DFT results

Task: estimate the optB86b-vdW on r2SCAN geometries result for dissolved Fe in Os (P63/mmc) (remark: the same calculation in r2SCAN missed its lab check on differences between solutes).
Answer: Q$_{vac}$ (equilibrium, from the most stable site) 6.04 eV

Q: What does DFT (r2SCAN) give for P dopant on the Si sublattice at the C core of the 90° Shockley partial on the basal plane in SiC (silicon carbide) (P6$_3$mc) (4H polytype, Burgers vector 1/3⟨1-100⟩, line along ⟨11-20⟩, glide plane (0001), core structure: glide set, with the single-period reconstruction, one defect per 12.3 Å of line)?
A: The nearest-neighbor distance of P at the dislocation core, charge state +1 is 1.75 Å, the Loewdin partial charge of the phosphorus atom at the dislocation core, for overall defect charge +1 is 1.32 e, the distance r from the core center, most stable site, charge state +1 is 2.3 Å and the excess Voronoi volume of its most stable site in the clean dislocation core, for charge state +1 is -5.9 %.